With LAK, we obtain for Mg4Zn3O7 in R-3m (R-3m ordering, 43% unlike pairs) (remark: doubtful: it includes the strain energy of another functional's geometry) an energy relative to the R-3m order with 14% unlike pairs of -1.452 meV/atom.